First-principles data

r2SCAN on HSE06 geometries gives P on Si's site next to a vacancy of Si in 3C-SiC (space group F-43m) (3C polytype, charge 0, spin 3/2, about Cs symmetry, nucleus: C with 3 Si at 1.83 to 1.84 Å, 3.38 Å from the atom with the most spin, mean of 2 alike) (remark: in a test radical the isotropic part was over 25% off the all-electron value) an isotropic ¹³C hyperfine coupling constant of 58.3 MHz and a dipolar part of the ¹³C hyperfine interaction, (A∥ − A_iso)/2 of 19.4 MHz.
HSE06 on r2SCAN geometries predicts that an O atom (bonded to 3 Ga; 3.07 Å from the defect) at an O vacancy holding one H (charge +1; as H on metal; the missing O was bonded to 3 Ga; nearest metals Ga at 1.9 Å, Ga at 2.0 Å, Ga at 2.1 Å, Ga at 3.0 Å and Ga at 3.5 Å) in gallium zinc oxide (amorphous, 5 Ga per 1 Zn) (remark: such values missed their lab check; a learned potential made the glass) has a ¹⁷O quadrupole coupling constant (C_Q) of 2.38 MHz.